First-principles data

MgO3Zn2 [Cmc2_1, orthorhombic] (uniaxial strain ε = -3% along [010]) was studied in DFT-PBEsol, where its energy relative to the unstrained cell equals 3.876 meV/atom and its uniaxial stress, positive in tension equals -3.287 GPa. HfMo2Si8Ti [Pm, monoclinic] (under biaxial strain of -0.8% in the (100) plane) was studied in SevenNet-l3i5 (machine-learned potential), where its energy relative to the unstrained cell equals 0.856 meV/atom and its mean in-plane stress, positive in tension equals -1.159 GPa. Within RPBE, MgO2Zn [P3m1, trigonal] (under biaxial strain of +1.6% in the (0001) plane) is found to have an energy relative to the unstrained cell of 3.584 meV/atom and a mean in-plane stress, positive in tension of 2.549 GPa. CsFe2SiAs [I4mm] (+1.5% biaxial strain in the (001) plane, other dimensions held) was studied in PET-OMat-S (machine-learned potential) (remark: doubtful: it relaxed to a cell whose proportions differ from the given one's by over 8%), where its energy relative to the unstrained cell equals 1.409 meV/atom and its mean in-plane stress, positive in tension equals 0.666 GPa.